Calculated properties

monoclinic AsGa2S3Sc in Cm, #8 | r2SCAN | average of the 4 shortest interatomic distances from the Sc site 2.498 Å
monoclinic AuCs2H6Sc in Cm, #8 | PBEsol | average of the 4 shortest interatomic distances from the Sc site 1.978 Å
monoclinic ordered Sc0.5Al0.5BN2 in Pm, #6 | r2SCAN | average of the 4 shortest interatomic distances from the Sc site 2.045 Å
monoclinic ordered LiScSe1.5Te0.5 in C2, #5 | r2SCAN | average of the 4 shortest interatomic distances from the Sc site 2.623 Å
monoclinic AlAsPSc in Cm, #8 | HSE06 | average of the 4 shortest interatomic distances from the Sc site 2.597 Å
monoclinic I7PbScSn in Cm, #8 | r2SCAN | average of the 4 shortest interatomic distances from the Sc site 2.900 Å
monoclinic AgMgScTe3 in Cm, #8 | HSE06 | average of the 4 shortest interatomic distances from the Sc site 2.797 Å